Computed values

Crystal, System, Method, Remark, Result
Ge segregated at the Σ3 (111)[1-10] symmetric tilt grain boundary in fcc Cu, "one Cu atom replaced by solute per 0.66 nm² of GB, 2.1 Å from the boundary plane", r2SCAN meta-GGA, this method missed its lab check, "solute segregation energy, referenced to a substitutional site in bulk Cu (negative values favour segregation) 0.01 eV"
"In at the Cu(111)‖3C-SiC(111) coincidence interface, SiC being Si-terminated", "one solute per 0.72 nm² of interface, lattice-matched at 13:9 surface cells with a 13.9° twist, mismatch strain of -1.4% and -1.4% taken up by SiC", RPBE, "not checked against measurements; an idealized interface, with no sites tried inside the SiC", min E_seg vs. substitutional solute in bulk Cu (E_seg < 0: segregation favored) -0.14 eV
F at the coincidence interface of Cu(111) with bcc Ta(110), "substituting for Cu on the interface plane, one solute atom per 0.78 nm², matched at 14:10 surface cells, rotated by 10.2°, Ta strained by 3.1% and -2.7%", r2SCAN meta-GGA, "not checked against measurements; an idealized interface, with no sites tried inside the Ta; the solute relaxes over 1 Å off that site", "solute segregation energy, referenced to a substitutional site in bulk Cu (negative values favour segregation) -1.31 eV"
Ni segregant at the N-terminated Cu(111)/TiN(111) coincidence interface, "on the most loosely packed Cu site, 0.66 nm²/solute, 4:3 matched surface cells, rotated 30°, TiN strained by -2.4%/-2.4%", r2SCAN meta-GGA, "not checked against measurements; an idealized interface, with no sites tried inside the TiN", "solute segregation energy, referenced to a substitutional site in bulk Cu (negative values favour segregation) 0.02 eV"